Relaxed structures from a DFT study of interstitial H near the interface of Hf0.5Zr0.5O2/SiO2 on Si(001)

They can include metastable forms and reference structures, such as a clean host or a free molecule. Learned potentials proposed many of the starting structures, and made any amorphous part.

A periodic cell (H5Hf17O130Si122Zr16, charge +1), relaxed in HSE06:
290
Lattice="10.8885 0 0 0 10.8885 0 1.0861 -0.355 38.0228" pbc="T T T"
O 2.867 2.72 0.142
O 8.338 8.107 0.208
Si 4.039 3.849 0.297
Si 9.471 9.27 0.28
Si 1.607 1.726 0.423
Si 2.02 7.063 0.394
Si 4.123 9.392 0.435
Si 7.217 6.974 0.513
Si 7.519 1.8 0.59
Si 9.189 3.572 0.627
Si 2.843 0.054 1.626
Si 0.257 8.155 1.556
Si 8.494 0.018 1.726
Si 5.683 2.784 1.666
Si 3.04 5.462 1.725
Si 8.324 5.386 1.81
Si 5.65 8.197 1.756
Si 0.119 2.761 1.858
Si 4.286 1.379 2.987
Si 9.803 6.795 3.005
Si 1.548 9.534 3.009
Si 1.577 4.156 3.076
Si 4.361 6.799 3.134
Si 7.051 9.571 3.06
Si 9.803 1.292 3.198
Si 6.942 4.104 3.166
Si 5.648 0.029 4.39
Si 2.947 2.741 4.383
Si 8.369 2.706 4.439
Si 0.234 5.49 4.444
Si 2.933 8.189 4.387
Si 8.425 8.166 4.376
Si 5.665 5.468 4.541
Si 0.277 10.838 4.5
Si 1.628 1.373 5.793
Si 7.003 1.364 5.783
Si 4.274 4.081 5.807
Si 9.754 4.091 5.775
Si 1.591 6.846 5.783
Si 7.08 6.836 5.809
Si 4.305 9.541 5.765
Si 9.758 9.498 5.8
Si 8.386 0 7.112
Si 0.236 2.73 7.131
Si 5.663 2.731 7.14
Si 2.934 5.474 7.133
Si 5.684 8.192 7.137
Si 2.974 0.017 7.16
Si 8.417 5.449 7.164
Si 0.231 8.161 7.164
Si 4.34 1.379 8.521
Si 9.741 1.362 8.475
Si 1.588 4.116 8.486
Si 7.028 4.081 8.501
Si 4.32 6.809 8.491
Si 9.771 6.808 8.535
Si 1.596 9.528 8.502
Si 7.053 9.548 8.498
Si 11.083 -0.017 9.827
Si 2.981 2.787 9.83
Si 5.723 0.026 9.861
Si 8.379 2.708 9.856
Si 5.675 5.446 9.858
Si 11.129 5.444 9.878
Si 2.979 8.178 9.858
Si 8.395 8.181 9.87
Si 1.59 1.385 11.069
Si 9.726 4.087 11.195
Si 1.614 6.815 11.218
Si 7.019 6.818 11.212
Si 4.388 9.535 11.191
Si 7.054 1.356 11.284
Si 4.344 4.103 11.267
Si 9.732 9.54 11.261
Si 3.001 0.089 12.386
Si 11.104 2.664 12.441
Si 5.704 2.727 12.65
Si 2.997 5.509 12.605
Si 8.378 5.47 12.559
Si 5.718 8.184 12.623
Si 11.136 8.175 12.566
Si 8.357 -0.038 12.693
Si 1.578 4.037 13.739
Si 1.701 9.608 13.722
Si 4.31 1.303 13.924
Si 9.809 1.334 13.92
Si 9.762 6.822 13.927
Si 7.054 4.125 14
Si 4.292 6.918 14.033
Si 7.037 9.477 14.154
Si 0.581 0.181 15.13
Si 2.66 2.486 15.086
Si 10.966 5.191 15.064
Si 8.76 2.987 15.181
Si 3.307 8.766 15.193
Si 5.122 10.388 15.226
Si 5.902 5.766 15.281
Si 8.274 7.846 15.468
O 1.59 1.371 15.618
O 9.87 4.102 15.675
O 7.094 6.765 15.777
H 0.847 5.821 16.16
O 8.202 2.24 16.528
O 3.117 3.219 16.473
O 11.205 10.228 16.521
H 5.386 -0.071 16.63
O 5.17 5.354 16.684
O 2.505 8.634 16.659
O 8.942 8.094 16.968
Si 1.312 9.374 17.485
Si 7.929 2.747 18.03
Si 2.644 3.407 17.991
O 6.527 3.557 18.002
O 10.105 5.958 18.045
O 1.128 4.01 18.092
Si 5.374 4.677 18.115
Si 9.83 7.545 18.213
O 11.257 8.307 18.254
O 9.289 3.514 18.516
O 3.881 4.261 18.648
O 2.033 10.33 18.585
Si 10.564 4.53 18.659
O 2.739 2.02 18.828
O 7.58 1.517 18.994
O 5.998 5.657 19.256
Si 2.074 0.73 19.543
O 9.056 7.778 19.659
O 11.446 1.212 19.887
O 6.684 10.124 19.988
O 10.805 4.749 20.243
Si 7.562 0.582 20.289
O 9.134 0.252 20.579
H 3.261 2.832 20.634
Si 6.47 5.272 20.754
O 2.894 0.466 20.906
Si 10.429 1.032 21.101
O 7.913 4.636 21.057
Si 9.213 8.031 21.253
Hf 6.015 8.82 21.276
O 5.393 4.251 21.418
O 6.415 6.719 21.493
O 3.16 3.026 21.58
O 3.257 5.75 21.65
O 10.377 8.998 21.643
O 7.048 1.26 21.655
Zr 9.787 4.515 21.841
O 10.08 2.437 21.913
O 4.184 8.205 21.962
O 7.86 8.611 22.049
Si 3.957 4.37 22.091
O 9.361 6.637 22.132
O 1.569 7.69 22.187
O 11.158 0.328 22.38
Si 3.027 7.162 22.403
O 5.455 10.229 22.603
Hf 3.109 0.958 22.824
Zr 0.707 9.23 23.162
O 11.293 4.834 23.269
O 2.618 9.92 23.318
Zr 7.568 6.635 23.35
Hf 6.589 0.846 23.536
O 4.863 1.868 23.549
O 1.688 2.107 23.561
O 3.741 4.384 23.728
O 6.437 5.003 23.824
Hf 10.493 1.618 23.962
O 8.46 1.977 24.041
O 8.834 4.902 23.974
O 3.339 7.094 24.072
O 5.867 7.574 24.113
Zr 4.481 9.142 24.146
Hf 1.795 3.963 24.476
O 11.47 7.858 24.721
O 10.695 -0.177 24.79
Zr 10.35 6.106 24.804
O 8.677 7.482 24.829
O 6.178 10.17 24.945
Hf 5.021 5.871 25.023
O 3.596 0.378 25.093
Zr 7.494 3.613 25.054
O 11.027 3.013 25.374
O 6.558 1.695 25.513
Zr 4.507 2.166 25.717
O 1.267 5.534 25.659
O 5.541 4.002 25.915
O 3.689 8.78 26.04
O 2.703 3.024 26.055
Hf 2.145 7.35 26.099
O 6.644 6.268 26.353
O 3.716 5.993 26.531
O 8.602 9.775 26.557
O 9.692 6.011 26.659
Zr 6.802 -0.235 26.814
Hf 10.513 10.457 26.843
Hf 8.254 7.603 26.852
O 1.254 9.128 26.933
O 1.449 0.773 26.955
O 7.938 3.754 26.953
Zr 3.003 10.475 26.969
O 9.919 1.466 27.176
O 4.706 0.876 27.35
Hf 0.91 2.691 27.344
O 6.51 8.819 27.621
Zr 6.469 4.94 27.951
O 1.952 6.942 28.135
O 9.936 7.924 28.093
O 7.236 1.166 28.221
O 10.34 3.943 28.274
O 2.203 3.806 28.45
Hf 8.832 2.524 28.469
O 4.893 3.686 28.5
Zr 3.347 5.493 28.592
O 7.967 6.207 28.606
Hf 9.901 5.88 28.845
O 5.187 6.429 28.893
O 10.598 10.337 28.929
O 2.75 9.732 28.95
Zr 11.687 8.526 29.064
Zr 5.583 1.91 29.272
O 0.904 1.883 29.433
O 7.269 3.491 29.481
Hf 5.76 8.355 29.473
O 5.391 10.484 29.69
O 3.718 1.52 29.943
O 11.05 6.936 30.178
O 9.236 1.885 30.336
Hf 2.346 2.978 30.324
O 2.932 5.097 30.473
O 7.364 8.229 30.463
Hf 3.6 10.379 30.593
Zr 10.86 0.491 30.666
O 9.524 4.687 30.827
O 4.408 8.498 30.97
O 11.755 9.37 30.968
O 5.819 2.526 31.322
Zr 7.897 3.269 31.504
O 1.95 0.876 31.669
O 1.034 3.714 31.731
Si 10.559 4.525 32.05
Si 7.703 8.428 32.03
O 3.478 3.375 32.173
O 7.058 4.958 32.178
O 2.393 7.225 32.343
O 9.166 7.87 32.272
Hf 11.152 7.881 32.251
O 9.862 0.13 32.364
O 7.458 9.974 32.399
Si 4.816 2.602 32.611
Zr 2.506 5.2 32.582
O 7.789 1.723 32.704
O 11.217 5.835 32.706
O 3.187 9.851 32.755
O 4.255 1.11 32.948
O 6.502 7.618 32.853
Si 8.392 0.267 33.021
Si 2.737 0.488 33.068
O 4.731 5.98 33.059
Hf 4.052 7.974 33.053
O 9.76 3.613 33.159
Si 6.377 5.97 33.206
O 5.428 3.311 33.938
O 11.174 8.735 34.024
O 1.921 0.798 34.385
O 2.434 5.252 34.521
O 8.247 0.089 34.636
O 7.194 5.864 34.607
Si 9.986 3.451 34.826
O 3.409 7.662 34.9
O 11.511 2.892 35.157
O 8.791 2.517 35.331
O 9.261 7.476 35.336
O 3.484 2.543 35.407
O 9.633 4.923 35.373
Si 1.956 1.958 35.535
Si 5.109 2.801 35.476
Si 10.746 8.163 35.468
O 6.201 1.582 35.611
Si 8.489 6.074 35.581
Si 2.446 6.505 35.551
Si 7.812 1.26 35.663
O 11.826 7.018 35.821
O 5.437 3.809 36.709
O 10.803 9.243 36.702
O 1.881 1.265 36.991
O 2.88 5.933 37
O 7.875 6.01 37.075
O 8.167 0.812 37.157
H 5.856 9.605 37.245
H 10.739 3.627 37.309
O 4.125 7.906 37.982

A periodic cell (H5Hf17O130Si122Zr16, charge +1), relaxed in HSE06:
290
Lattice="10.8885 0 0 0 10.8885 0 1.0861 -0.355 38.0228" pbc="T T T"
O 2.863 2.725 0.157
O 8.331 8.113 0.215
Si 4.034 3.855 0.313
Si 9.467 9.272 0.284
Si 1.605 1.729 0.438
Si 2.013 7.06 0.403
Si 4.112 9.39 0.427
Si 7.215 6.976 0.521
Si 7.516 1.805 0.592
Si 9.186 3.578 0.626
Si 2.842 0.055 1.625
Si 0.252 8.159 1.558
Si 8.492 0.024 1.726
Si 5.681 2.789 1.67
Si 3.037 5.469 1.736
Si 8.324 5.391 1.813
Si 5.643 8.203 1.752
Si 0.113 2.77 1.862
Si 4.282 1.384 2.984
Si 9.799 6.803 3.005
Si 1.543 9.541 3.006
Si 1.57 4.165 3.078
Si 4.358 6.81 3.135
Si 7.044 9.579 3.053
Si 9.797 1.3 3.197
Si 6.938 4.112 3.166
Si 5.644 0.037 4.384
Si 2.942 2.748 4.376
Si 8.364 2.716 4.435
Si 0.229 5.501 4.442
Si 2.928 8.199 4.384
Si 8.418 8.176 4.368
Si 0.273 -0.041 4.495
Si 5.661 5.477 4.538
Si 1.622 1.384 5.785
Si 6.997 1.375 5.774
Si 4.266 4.09 5.797
Si 9.747 4.102 5.767
Si 7.075 6.848 5.801
Si 1.585 6.858 5.776
Si 9.75 9.509 5.789
Si 4.3 9.553 5.757
Si 2.969 0.03 7.149
Si 8.381 0.014 7.098
Si 0.231 2.743 7.119
Si 5.654 2.741 7.127
Si 2.929 5.487 7.121
Si 5.679 8.205 7.125
Si 8.412 5.462 7.153
Si 0.224 8.173 7.152
Si 4.335 1.39 8.51
Si 9.734 1.377 8.459
Si 1.581 4.131 8.47
Si 7.016 4.097 8.481
Si 4.312 6.825 8.477
Si 9.765 6.822 8.521
Si 1.589 9.542 8.485
Si 7.047 9.564 8.482
Si 5.716 0.034 9.85
Si 11.076 -0.003 9.806
Si 8.366 2.724 9.83
Si 2.976 2.804 9.809
Si 5.668 5.463 9.838
Si 2.972 8.197 9.841
Si 8.388 8.2 9.849
Si 11.127 5.462 9.861
Si 1.587 1.399 11.04
Si 4.335 4.124 11.243
Si 9.71 4.107 11.16
Si 1.609 6.837 11.2
Si 7.008 6.844 11.186
Si 4.38 9.545 11.184
Si 9.726 9.557 11.238
Si 7.047 1.372 11.26
Si 2.998 0.113 12.367
Si 11.085 2.677 12.391
Si 8.375 5.504 12.52
Si 11.13 8.197 12.547
Si 5.694 2.747 12.617
Si 2.994 5.533 12.583
Si 5.704 8.186 12.62
Si 8.35 -0.023 12.666
Si 1.549 4.061 13.672
Si 1.701 9.628 13.699
Si 4.302 1.338 13.903
Si 9.81 1.347 13.88
Si 7.047 4.159 13.941
Si 9.75 6.851 13.905
Si 4.288 6.913 14.048
Si 7.025 9.499 14.128
Si 2.635 2.537 15.028
Si 10.956 5.21 15.022
Si 0.585 0.208 15.103
Si 8.749 3.018 15.094
Si 3.312 8.79 15.168
Si 5.116 10.419 15.198
Si 5.91 5.751 15.291
Si 8.254 7.872 15.443
O 1.586 1.408 15.577
O 9.858 4.116 15.624
O 7.082 6.786 15.758
H 0.838 5.828 16.125
O 8.13 2.28 16.419
O 3.051 3.366 16.37
O 11.207 10.255 16.494
H 5.382 -0.052 16.606
O 2.522 8.676 16.638
O 5.274 5.27 16.716
O 8.908 8.132 16.95
Si 1.301 9.379 17.453
Si 7.925 2.706 17.945
Si 2.583 3.427 17.908
O 10.032 5.963 18.003
O 6.462 3.38 18.099
O 1.086 4.07 18.055
Si 5.358 4.567 18.147
Si 9.815 7.555 18.166
O 11.261 8.265 18.165
O 9.244 3.523 18.425
O 2.576 1.945 18.519
O 3.841 4.198 18.615
Si 10.511 4.539 18.608
O 1.946 10.29 18.623
O 7.789 1.376 18.843
O 5.978 5.513 19.319
Si 1.99 0.784 19.443
O 9.107 7.826 19.639
O 11.354 1.238 19.856
O 6.724 10.108 19.965
Si 7.622 0.531 20.168
O 10.697 4.715 20.203
O 9.099 0.223 20.748
O 2.859 0.628 20.786
Si 6.379 5.133 20.842
Si 10.437 1.031 21.142
O 7.782 4.384 21.157
Si 9.267 7.988 21.242
Hf 6.09 8.733 21.23
H 7.095 2.423 21.303
O 6.961 1.462 21.41
O 5.242 4.137 21.475
O 6.395 6.611 21.526
O 3.301 5.829 21.677
O 10.375 8.969 21.748
Zr 9.768 4.486 21.853
O 10.047 2.407 21.975
O 9.346 6.553 22.045
O 4.242 8.294 21.953
O 7.899 8.506 22.017
O 1.658 7.84 22.134
O 2.738 3.259 22.18
Si 3.851 4.408 22.227
O 11.244 0.353 22.376
Si 3.081 7.244 22.393
O 5.808 10.103 22.606
Hf 2.955 1.156 22.674
O 4.788 1.683 23.177
O 11.281 4.837 23.207
Zr 0.774 9.287 23.191
Zr 7.607 6.638 23.372
O 2.726 10.085 23.394
Hf 6.487 0.894 23.599
O 1.539 1.943 23.86
O 3.839 4.623 23.881
O 6.441 5.045 23.863
Hf 10.423 1.631 24.05
O 8.315 1.981 24.013
O 8.842 4.893 23.972
O 3.373 7.233 24.057
O 5.921 7.621 24.137
Zr 4.535 9.192 24.079
Hf 1.857 3.901 24.285
O 11.48 7.867 24.678
O 10.62 -0.189 24.799
Zr 10.408 6.04 24.818
O 8.737 7.446 24.838
O 6.107 10.281 25.015
Zr 7.44 3.658 25.061
Hf 5.023 5.971 25.059
O 3.628 0.727 25.436
O 6.303 1.879 25.421
O 10.929 3.162 25.354
O 1.38 5.564 25.519
O 5.549 4.174 26.026
O 3.663 8.876 25.962
O 2.643 3.178 26.05
Hf 2.138 7.404 26.053
Zr 4.488 2.369 26.318
O 6.706 6.289 26.395
O 3.741 6.154 26.591
O 8.577 9.727 26.602
O 9.78 6.018 26.693
Hf 8.298 7.562 26.866
O 1.215 9.156 26.929
Hf 10.478 10.487 26.865
Zr 6.731 10.554 26.918
O 1.399 0.83 27.019
O 7.933 3.714 26.965
Zr 2.989 10.521 26.96
O 9.888 1.511 27.101
Hf 0.886 2.763 27.256
O 4.822 0.679 27.586
O 6.473 8.752 27.701
Zr 6.46 4.879 27.946
O 1.838 6.931 28.106
O 7.321 1.074 28.243
O 9.901 7.915 28.178
O 4.976 3.28 28.263
O 10.352 3.944 28.3
Hf 8.844 2.516 28.484
O 2.252 3.784 28.451
Zr 3.219 5.559 28.582
O 7.978 6.134 28.613
Hf 9.913 5.875 28.891
O 5.156 6.287 28.941
O 10.565 10.359 28.95
O 2.747 9.686 28.966
Zr 11.658 8.552 29.078
Zr 5.665 1.688 29.399
O 0.888 1.9 29.487
O 7.254 3.442 29.505
Hf 5.735 8.236 29.538
O 5.435 10.414 29.867
O 3.728 1.459 29.994
O 11.078 6.941 30.218
Hf 2.362 2.945 30.334
O 9.225 1.882 30.363
O 2.941 5.088 30.472
O 7.342 8.131 30.515
Hf 3.56 10.322 30.623
Zr 10.859 0.507 30.693
O 9.531 4.684 30.844
O 4.353 8.407 30.981
O 11.763 9.379 30.985
O 5.819 2.514 31.373
Zr 7.899 3.267 31.524
O 1.959 0.856 31.709
O 1.047 3.712 31.74
Si 10.568 4.513 32.065
Si 7.707 8.402 32.067
O 3.479 3.365 32.191
O 7.061 4.964 32.19
O 9.173 7.854 32.301
Hf 11.163 7.871 32.264
O 9.873 0.139 32.4
O 2.386 7.213 32.385
O 7.479 9.961 32.388
Zr 2.503 5.187 32.593
O 7.79 1.713 32.719
Si 4.811 2.599 32.654
O 11.218 5.823 32.728
O 3.213 9.84 32.781
O 6.501 7.616 32.911
Si 8.394 0.258 33.035
O 4.258 1.116 33.025
Si 2.75 0.477 33.104
O 4.733 5.967 33.08
Hf 4.052 7.953 33.093
O 9.765 3.598 33.168
Si 6.378 5.958 33.233
O 5.423 3.329 33.969
O 11.18 8.727 34.039
O 1.923 0.772 34.419
O 2.432 5.233 34.534
O 8.221 0.073 34.647
O 7.195 5.838 34.629
Si 9.986 3.435 34.835
O 3.406 7.64 34.932
O 11.509 2.876 35.167
O 8.788 2.501 35.334
O 9.261 7.463 35.345
O 3.476 2.542 35.431
O 9.636 4.907 35.385
Si 5.101 2.805 35.5
Si 10.746 8.152 35.477
O 6.192 1.585 35.631
Si 1.953 1.946 35.553
Si 8.494 6.06 35.594
Si 2.436 6.482 35.568
Si 7.8 1.252 35.672
O 11.818 7 35.835
O 5.431 3.817 36.728
O 10.802 9.238 36.706
O 1.874 1.26 37.013
O 2.867 5.913 37.019
O 7.879 6 37.088
O 8.161 0.806 37.165
H 5.841 9.603 37.234
H 10.74 3.635 37.31
O 4.114 7.902 37.98

A periodic cell (H5Hf17O130Si122Zr16, net moment 1 μB), relaxed in HSE06:
290
Lattice="10.8885 0 0 0 10.8885 0 1.0861 -0.355 38.0228" pbc="T T T"
O 2.856 2.722 0.173
O 8.32 8.114 0.228
Si 4.032 3.848 0.298
Si 9.466 9.263 0.272
Si 1.598 1.722 0.432
Si 2.011 7.051 0.38
Si 4.108 9.389 0.427
Si 7.21 6.967 0.512
Si 7.515 1.798 0.578
Si 9.184 3.575 0.621
Si 0.251 8.149 1.547
Si 2.836 0.053 1.627
Si 8.492 0.021 1.718
Si 5.68 2.784 1.66
Si 3.034 5.466 1.724
Si 5.639 8.196 1.747
Si 8.319 5.386 1.811
Si 0.108 2.765 1.859
Si 4.279 1.385 2.981
Si 9.794 6.801 3.002
Si 1.534 9.536 3.003
Si 7.04 9.579 3.046
Si 1.565 4.165 3.071
Si 4.348 6.809 3.131
Si 9.788 1.3 3.196
Si 6.93 4.109 3.162
Si 5.639 0.037 4.381
Si 8.357 2.716 4.436
Si 2.936 2.751 4.374
Si 0.224 5.5 4.44
Si 2.92 8.199 4.384
Si 8.412 8.177 4.366
Si 0.265 -0.042 4.494
Si 5.653 5.478 4.535
Si 1.614 1.387 5.783
Si 6.988 1.377 5.777
Si 4.257 4.095 5.799
Si 9.74 4.105 5.768
Si 1.576 6.86 5.779
Si 7.066 6.851 5.8
Si 9.741 9.512 5.792
Si 4.293 9.557 5.757
Si 8.371 0.017 7.105
Si 0.223 2.747 7.122
Si 5.647 2.747 7.131
Si 2.92 5.491 7.127
Si 5.671 8.21 7.128
Si 2.962 0.037 7.151
Si 8.404 5.468 7.155
Si 0.215 8.178 7.156
Si 4.323 1.4 8.515
Si 9.725 1.384 8.464
Si 1.57 4.137 8.48
Si 7.008 4.104 8.486
Si 4.302 6.832 8.481
Si 9.754 6.829 8.528
Si 1.579 9.551 8.488
Si 7.035 9.57 8.492
Si 11.068 0.007 9.814
Si 8.36 2.734 9.839
Si 2.966 2.812 9.822
Si 5.658 5.472 9.845
Si 2.962 8.208 9.845
Si 5.704 0.048 9.857
Si 11.113 5.469 9.873
Si 8.378 8.206 9.861
Si 1.574 1.409 11.057
Si 9.697 4.115 11.18
Si 6.994 6.85 11.2
Si 1.598 6.85 11.206
Si 4.363 9.563 11.189
Si 9.717 9.568 11.247
Si 7.036 1.388 11.271
Si 4.325 4.137 11.255
Si 2.98 0.121 12.388
Si 11.08 2.691 12.415
Si 8.352 5.505 12.544
Si 5.686 2.763 12.635
Si 2.985 5.552 12.593
Si 5.69 8.209 12.619
Si 11.122 8.21 12.557
Si 8.341 -0.007 12.674
Si 1.547 4.081 13.694
Si 1.68 9.642 13.728
Si 4.289 1.353 13.915
Si 9.797 1.36 13.9
Si 9.736 6.862 13.905
Si 7.022 4.17 13.986
Si 4.27 6.952 14.049
Si 7.012 9.515 14.129
Si 10.945 5.231 15.034
Si 0.569 0.225 15.138
Si 2.635 2.559 15.057
Si 8.738 3.023 15.13
Si 3.294 8.819 15.203
Si 5.109 10.438 15.209
Si 5.877 5.799 15.307
Si 8.25 7.894 15.442
O 1.574 1.432 15.572
O 9.848 4.134 15.624
O 7.08 6.805 15.754
H 0.828 5.859 16.128
O 3.051 3.348 16.414
O 8.166 2.269 16.462
O 11.22 10.306 16.547
H 5.39 -0.025 16.611
O 5.17 5.405 16.72
O 2.517 8.724 16.677
O 8.92 8.18 16.923
Si 1.31 9.433 17.521
Si 7.894 2.788 17.96
Si 2.567 3.45 17.953
O 6.457 3.525 17.952
O 1.067 4.1 18.042
O 10.027 6.018 17.985
Si 5.324 4.666 18.138
Si 9.796 7.608 18.175
O 11.244 8.321 18.2
O 9.228 3.582 18.435
O 2.559 1.991 18.613
O 3.825 4.249 18.624
Si 10.503 4.598 18.618
O 1.98 10.333 18.684
O 7.619 1.522 18.911
O 5.962 5.584 19.305
Si 2.006 0.814 19.553
O 9.03 7.889 19.604
O 11.348 1.212 19.917
O 6.593 10.247 20.069
Si 7.497 0.67 20.242
O 10.713 4.8 20.194
O 8.997 0.35 20.734
Si 6.389 5.248 20.836
O 2.881 0.68 20.892
O 7.791 4.485 21.118
Si 10.367 1.082 21.169
Si 9.219 8.081 21.211
H 7.01 2.557 21.403
Hf 6.004 8.896 21.39
O 6.862 1.598 21.503
O 5.269 4.225 21.468
O 6.407 6.738 21.486
O 10.401 9.014 21.617
O 3.294 5.863 21.681
Zr 9.775 4.553 21.857
O 4.167 8.338 21.92
O 10.057 2.492 21.961
O 9.311 6.646 22.009
O 7.888 8.656 22.041
O 2.839 3.24 22.205
Si 3.877 4.459 22.234
O 1.592 7.784 22.176
O 11.051 0.339 22.427
Si 3.053 7.276 22.415
O 5.495 10.384 22.644
Hf 3.131 1.141 22.816
O 11.321 4.853 23.196
Zr 0.72 9.276 23.177
Zr 7.607 6.734 23.352
O 2.618 10.059 23.354
Hf 6.539 1.01 23.743
O 4.787 1.968 23.696
O 1.601 1.889 23.802
O 6.465 5.152 23.799
O 3.823 4.711 23.875
O 8.873 4.924 23.886
O 8.441 1.886 24.042
Hf 10.463 1.572 24.067
O 3.361 7.289 24.082
O 5.897 7.715 24.063
Zr 4.452 9.316 24.224
Hf 1.885 3.877 24.259
O 11.477 7.834 24.699
Zr 10.416 6.024 24.823
O 10.684 10.642 24.829
Zr 7.481 3.647 24.925
O 8.746 7.452 24.855
Hf 5.048 6.009 25.013
O 6.228 10.208 24.982
O 3.734 0.359 25.271
O 11.001 3.127 25.337
O 1.388 5.507 25.536
O 6.551 1.656 25.719
O 5.585 4.098 25.87
O 2.71 3.043 25.983
Zr 4.576 2.271 26.072
Hf 2.147 7.346 26.055
O 3.705 8.768 26.098
O 6.685 6.293 26.369
O 3.754 6.057 26.561
O 8.624 9.718 26.613
O 9.779 5.987 26.69
Hf 8.288 7.562 26.873
Hf 10.516 10.445 26.869
Zr 6.805 10.604 26.875
O 1.465 0.789 26.979
O 7.922 3.67 26.964
O 1.243 9.111 26.955
Zr 3.015 10.453 27.014
O 9.939 1.478 27.101
Hf 0.929 2.724 27.238
O 4.778 0.702 27.522
O 6.518 8.749 27.678
Zr 6.485 4.824 27.841
O 1.881 6.893 28.119
O 4.99 3.289 28.153
O 9.922 7.886 28.169
O 7.344 1.026 28.324
O 10.38 3.914 28.285
Hf 8.842 2.503 28.434
O 2.278 3.747 28.416
Zr 3.276 5.516 28.548
O 7.978 6.113 28.587
Hf 9.909 5.839 28.862
O 5.167 6.283 28.921
O 2.751 9.653 28.998
O 10.592 10.328 28.951
Zr 11.671 8.505 29.085
Zr 5.649 1.731 29.315
O 0.913 1.86 29.457
O 7.24 3.415 29.488
Hf 5.762 8.218 29.487
O 5.429 10.394 29.802
O 3.738 1.451 29.989
O 11.073 6.899 30.218
O 9.25 1.888 30.348
Hf 2.366 2.922 30.306
O 2.96 5.038 30.457
O 7.358 8.117 30.497
Hf 3.611 10.31 30.62
Zr 10.858 0.492 30.673
O 9.519 4.661 30.838
O 4.399 8.399 30.983
O 11.735 9.342 30.992
O 5.807 2.505 31.345
Zr 7.89 3.232 31.477
O 1.956 0.828 31.704
O 1.041 3.688 31.71
Si 10.563 4.484 32.047
Si 7.704 8.381 32.049
O 3.461 3.328 32.2
O 7.078 4.932 32.193
Hf 11.152 7.837 32.244
O 9.166 7.832 32.312
O 9.865 0.121 32.388
O 2.39 7.183 32.355
O 7.468 9.936 32.388
Si 4.81 2.573 32.628
Zr 2.496 5.157 32.556
O 7.776 1.693 32.706
O 11.217 5.788 32.722
O 3.222 9.813 32.779
O 6.504 7.588 32.898
Si 8.387 0.241 33.015
O 4.264 1.087 33.011
Si 2.752 0.449 33.089
O 4.741 5.934 33.069
Hf 4.062 7.922 33.05
O 9.782 3.567 33.166
Si 6.385 5.932 33.217
O 5.421 3.298 33.954
O 11.191 8.696 34.032
O 1.935 0.749 34.415
O 2.433 5.212 34.514
O 8.223 0.059 34.636
O 7.196 5.821 34.626
Si 9.992 3.415 34.821
O 3.414 7.622 34.911
O 11.512 2.853 35.177
O 8.797 2.486 35.34
O 3.481 2.519 35.441
O 9.639 4.883 35.386
O 9.27 7.44 35.355
Si 1.958 1.924 35.542
Si 5.103 2.785 35.481
Si 2.449 6.463 35.538
Si 10.759 8.126 35.465
O 6.197 1.571 35.635
Si 8.498 6.037 35.582
Si 7.806 1.237 35.657
O 11.833 6.981 35.843
O 5.428 3.799 36.717
O 10.806 9.216 36.699
O 1.875 1.243 37.011
O 2.886 5.902 37
O 7.884 5.983 37.085
O 8.162 0.791 37.158
H 5.839 9.607 37.239
H 10.747 3.642 37.313
O 4.108 7.905 37.981
